Computed values

formula & space group & system & theory & remark & lowest optical phonon at the zone centre (negative if imaginary) [cm⁻¹] \\
\hline
Os & P63/mmc & +2% biaxial strain in the (11-20) plane & SevenNet-l3i5 (machine-learned potential) & - & 107.0 \\
AgCrTe$_2$ & R3m & +3% (0001) biaxial strain & SevenNet-l3i5 (machine-learned potential) & - & 53.31 \\
ReO3-type WO$_3$ & - & -1% (001) biaxial strain & PET-OMat-S (machine-learned potential) & - & -61.79 \\
In$_2$SeS & R3m & - & optB88-vdW & - & 38.46 \\
CdI2-type HfSe$_2$ & - & under +1.2% shear between [11-20] and [0001] & MACE-MPA-0+D3(BJ) (machine-learned potential) & - & 121.2 \\
Cu$_4$ICl$_3$ & P-43m & - & MACE-MPA-0 (machine-learned potential) & - & 40.28 \\
Te-I & - & P = 6 GPa & PBE+D3(BJ) & - & 80.62 \\
GeTi$_2$O$_6$ & C2 & - & rigid-ion Morse (force field) & doubtful & 13.87 \\